Computed values

At the PET-OMat-S (machine-learned potential) level, tetragonal PbCdZn6Se8 [#111] (remark: doubtful: the cell is unstable against strain in DFT) shows an isotropic shear modulus μ (Hill approximation) of 7.60 GPa, a Young's modulus (Voigt–Reuss–Hill average) of 21.69 GPa, a stiffness matrix element C11 of 64.83 GPa, a stiffness matrix element C12 of 40.64 GPa, a stiffness matrix element C13 of 40.49 GPa and a stiffness matrix element C33 of 66.01 GPa.